Computed values

Formula	Symmetry	System	Method	Remark	Result
ordered PbZr₀.₅Ti₀.₅O₃	No. 123	-	r2SCAN	-	mh* (harmonic average over directions) 0.473 m₀
C18H16Se2	P21/c	-	SevenNet-l3i5+D3(BJ) (machine-learned potential)	-	cell volume per atom 10.3 Å³ per atom
PdAuIn	No. 107	under uniaxial strain of -0.75% in the [001] direction	r2SCAN-L	-	cell volume per atom 18.1 Å³ per atom
C17H15NO4	P1	at 1.5 GPa	r2SCAN+D3(BJ)	-	theoretical lowest direct bandgap 2.572 eV
Rh₃Te₄	No. 166	-	r2SCAN+rVV10	-	density ρ 8.511 g/cm^3; average nearest-neighbor distance 2.614 Å; unit-cell edge length a 3.933 Å; c-axis lattice parameter 35.79 Å; average Rh-site bond length (6 nearest neighbors) 2.607 Å
Ag₂TeBr₆	No. 148	-	TM	doubtful: it includes the strain energy of another functional's geometry	formation energy from the elements -0.50 eV atom⁻¹
Ta₂FeCo₂	No. 71	-	PBEsol	-	formation energy from the elements -0.14 eV atom⁻¹
PbHg₃SSe₃	No. 156	-	PBE0	doubtful	theoretical electronic band gap 1.37 eV